Simulation summary

BEEF-vdW predicts that a substitutional calcium impurity at the yttrium site (CaY) in LaY₂Ir₇Cu₂ in C2/m (1-in-6 replacement) (remark: doubtful: it includes the strain energy of another functional's geometry) has an energy of substitution of 1.12 eV.
PBEsol predicts that Hf substituting for Sc in ScRhCu4 in F-43m (1 in 4) has an energy of substitution of -0.04 eV.
PBEsol gives a substitutional beryllium impurity at the nitrogen site (BeN) in CN in Pnnm (1-in-16 replacement) an energy of substitution of 2.68 eV.
PET-OMat-S (machine-learned potential) predicts that a substitutional cobalt impurity at the nickel site (CoNi) in Mg₅Ni in P-62m (1-in-6 replacement) has an energy of substitution of 0.74 eV.
PET-MAD-S 1.6 (machine-learned potential) predicts that a substitutional mercury impurity at the aluminum site (HgAl) in YCu₂Al₃ in P6/mmm (1-in-18 replacement) has an energy of substitution of 0.77 eV.
HSE06 gives a substitutional selenium impurity at the sulfur site (SeS) in La₈P₃NS₃ in R-3m (1-in-6 replacement) an energy of substitution of 0.35 eV.
MS0 gives Sn substituting for In in In2Al3P5 in C2 (1 in 6) (remark: doubtful: it includes the strain energy of another functional's geometry) an energy of substitution of 1.64 eV.
PBEsol gives a substitutional bismuth impurity at the tellurium site (BiTe) (site 1 of 6) in HgZn₂Te₃ in Cm (1-in-18 replacement) an energy of substitution of 1.38 eV.
PET-OMat-S (machine-learned potential) predicts that a substitutional cadmium impurity at the silver site (CdAg) in Au₃AgSn₃ in R-3 (1-in-4 replacement) has an energy of substitution of -0.13 eV.
r2SCAN+SOC predicts that a substitutional bismuth impurity at the zinc site (BiZn) (site 1 of 3) in CdHg₂Zn₃S₆ in P3m1 (1-in-12 replacement) has an energy of substitution of 2.90 eV.
r²SCAN gives a substitutional platinum impurity at the palladium site (PtPd) (next to 8 Pd and 4 Sn) in Pd₂AgSn in P4/mmm (1-in-16 replacement) an energy of substitution of 0.09 eV.
HSE06 predicts that a substitutional manganese impurity at the copper site (MnCu) in Ti₃Cu₂O in P4₁32 (1-in-8 replacement) (remark: doubtful: it includes the strain energy of another functional's geometry) has an energy of substitution of -0.92 eV.